{"formula": "(001) surface of CuCl2", "case": "top Cu atom (originally bonded to 4 Cl) carrying 1 SMe2, surface area of 1.67 nm² per cell", "xc": "r²SCAN+rVV10", "remark": "a lower magnetic state may exist; a state may be metastable", "Bader charge of the Cu atom [e]": 0.93, "total Bader charge of the ligands [e]": 0.32, "outward displacement of the Cu atom [Å]": 1.49, "length of the Cu atom's shortest bond to the surface [Å]": 2.28, "number of the Cu atom's remaining bonds to the surface": 4}